{"compound": "orthorhombic silicon monoselenide (SiSe)", "space_group": "Pnma", "method": "r²SCAN+rVV10", "bulk modulus [GPa]": 30}
{"compound": "tetragonal GdCo2B2", "space_group": "I4/mmm", "method": "r2SCAN meta-GGA", "bulk modulus [GPa]": 152}
{"compound": "orthorhombic Hf2NbIn", "space_group": "Cmcm", "method": "r²SCAN+rVV10", "bulk modulus [GPa]": 126}
{"compound": "cubic Pr12Ni6Ge", "space_group": "Im-3", "method": "r2SCAN meta-GGA", "bulk modulus [GPa]": 47}
{"compound": "monoclinic MgSnAsP", "space_group": "Cc", "method": "r2SCAN meta-GGA", "bulk modulus [GPa]": 58}
{"compound": "RbZnScTe3", "space_group": "Cmcm", "method": "r²SCAN+rVV10", "bulk modulus [GPa]": 25}
{"compound": "GaAlTe2", "space_group": "P-6m2", "method": "r2SCAN meta-GGA", "bulk modulus [GPa]": 18}
{"compound": "SrRhBi", "space_group": "P21/c", "method": "r²SCAN+rVV10", "bulk modulus [GPa]": 55}
{"compound": "tetragonal CdBeS2", "space_group": "I-42d", "method": "r2SCAN meta-GGA", "bulk modulus [GPa]": 76}
{"compound": "PbReO4Cl", "space_group": "Pmn21", "method": "r²SCAN+rVV10", "bulk modulus [GPa]": 38}
{"compound": "monoclinic Bi2AsS2", "space_group": "C2/m", "method": "r²SCAN+rVV10", "bulk modulus [GPa]": 38}
{"compound": "cubic cerium monosulfide (CeS)", "space_group": "Fm-3m", "method": "r2SCAN meta-GGA", "bulk modulus [GPa]": 75, "observed": "bulk modulus 82 GPa (static compression)"}
{"compound": "hausmannite (manganese(II,III) oxide)", "method": "r2SCAN meta-GGA", "bulk modulus [GPa]": 143, "observed": "bulk modulus 137.4 GPa"}
{"compound": "orthorhombic zirconium dialuminide (ZrAl2)", "space_group": "Cmmm", "method": "r2SCAN meta-GGA", "bulk modulus [GPa]": 109}
{"compound": "Zn3In2F8", "space_group": "R-3m", "method": "r2SCAN meta-GGA", "bulk modulus [GPa]": 15}
{"compound": "rhombohedral Li4BaP2", "space_group": "R-3m", "method": "r2SCAN meta-GGA", "bulk modulus [GPa]": 41}